compound, symmetry, system, method, remark, result, expt.
AlB4Ga3N4P4, "P-6m2, #187", biaxially strained by +3% in the (0001) plane, PET-OMat-S+D3(BJ) (machine-learned potential), -, volume 15.4 A^3/atom, -
HfN2Zr, "P-6m2, #187", -, PET-OMAD-S (machine-learned potential), without LO-TO splitting, highest Γ-point phonon frequency 636 cm⁻¹, -
CuPt, "C2/m, #12", "chemically ordered, R-3m", GGA-PBEsol, -, volume 13.4 A^3/atom, -
AuAgIn, F-43m, -, GGA-PBE, -, density of states within about 0.2 eV of the Fermi energy 0.390 states/eV per atom, -
nickel monoboride, "P63/mmc, #194", -, LAK, -, density of states within about 0.2 eV of the Fermi energy 0.486 states/eV per atom; mean carrier speed at the Fermi energy 4.256 10⁵ m/s, -
Al2O6SrZr, "I-42m, #121", -, rigid-ion Morse (force field), -, volume 10.3 A^3/atom, -
La2BiAlO6, P4/mmm, -, GGA-PBE, -, density of states within about 0.2 eV of the Fermi energy 0.361 states/eV per atom, -
Ag3Al4, "I4/mmm, #139", -, GGA-PBEsol, doubtful, density of states within about 0.2 eV of the Fermi energy 0.307 states/eV per atom, -
Li2NbO6Ta, "R3, #146", under 6 GPa, MACE-MPA-0+D3(BJ) (machine-learned potential), -, volume 10.2 A^3/atom, -
BiLiO12V4, "P-1, #2", under 2.5 GPa, PBE0, -, calculated band gap Eg 3.27 eV, -
Au2S4W, "P-42m, #111", "under uniaxial strain of +3% in the [110] direction, other dimensions fixed", PBE+D3(BJ), -, softest optical mode frequency at q = 0 (negative if unstable) 35.78 cm⁻¹, -
NiPt, "Pm-3m, #221", -, GGA-PBEsol, -, lattice parameter a 2.945 Å; density ρ 16.50 g/cm^3; mean NN distance 2.550 Å, -
Br4Cs6O, "R-3c, #167", biaxially strained by -2.25% in the (10-10) plane, PBE0, -, calculated minimum direct band gap 3.847 eV, -
MnSi2, Fm-3m, -, GGA-PBE, -, density ρ 4.393 g/cm^3; mean NN distance 2.389 Å; lattice parameter a 5.518 Å; minimum nearest-neighbour distance for Mn 2.389 Å, MnSi2 (tetragonal): density 5.24 g/cm³
AlN2Sc, "P-3m1, #164", -, GGA-PBEsol, without LO-TO splitting, highest Γ-point phonon frequency 748 cm⁻¹, -
2H-PbI2, P-3m1, +3% biaxial strain in the (0001) plane, GW (G0W0 from PBE), -, calculated minimum direct band gap 3.029 eV, "unstrained PbI2 (hexagonal, P-3m1): band gap 2.57 eV"